Simulation summary

gas-phase dissociative ionization e⁻ + SiMe3(NC4H8) → SiMe3⁺ + NC4H8 + 2 e⁻, ligand: pyrrolidino
functional: PBE0-D3(BJ)//ωB97X-D3(BJ)
remark: not checked against measurements
thermochemical threshold energy at 0 K: 10.05 eV